Calculated properties

At the r2SCAN with hybrid band edges level, a-Ga2Zr2O7 on top of Si (remark: a learned potential made the glass; this method failed its lab check) shows an electron barrier of 0.515 eV and a hole barrier of 4.017 eV. At the r2SCAN with HSE06 band edges level, a film of VCoSi on In2AsP(110) (remark: this method failed its lab check) shows an electron barrier of -0.06 eV and a hole barrier of 0.81 eV.